Simulation summary

r²SCAN+rVV10 predicts that C12H12BiCl3N2 (space group P-1) has a C44 of 1.5 GPa, a C55 of 2.4 GPa, a C66 of 30.8 GPa, a C14 of 0.3 GPa, a C15 of 0.7 GPa and a C16 of 31.8 GPa.

r²SCAN predicts that Ac2Cu2O5 (actinium copper oxide) (space group C2/m) has an energy above the ground-state hull of 32 meV atom⁻¹, an energy of cohesion of 5.57 eV/atom, a theoretical density of 7.97 g/cm^3 and a formation energy with SOC of -2.337 eV/atom.

HSE06 gives MoO9HS2 (space group P21/c) a theoretical direct gap E_g^dir of 3.47 eV.

r²SCAN gives MnPd10 intermetallic (space group C2/m) a formation energy from the elements of -0.14 eV/atom.

HSE06 predicts that Ca2GdOsO6 (calcium gadolinium osmium oxide) (space group C2/m) has a theoretical direct gap E_g^dir of 2.47 eV.

r²SCAN predicts that K2AgInF6 (potassium silver indium fluoride) (space group R-3) has an effective mass of holes in the a–b plane of 3.8 m_e and a hole effective mass along the c axis of 4.1 m_e.

HSE06 predicts that FeNiIrGa (space group F-43m) has a theoretical band gap E_g of 0.00 eV.

r²SCAN+rVV10 predicts that SiSb (space group C2/m) has a Si 3p orbital occupancy per atom of 2.7, a normalized first moment of the occupied Si 3p projected density of states about the VBM of -4.06 eV, a Sb 5s orbital occupancy per atom of 1.7, a normalized first moment of the occupied Sb 5s projected density of states about the VBM of -9.11 eV, a Sb 5p orbital occupancy per atom of 3.2 and a normalized first moment of the occupied Sb 5p projected density of states about the VBM of -3.07 eV.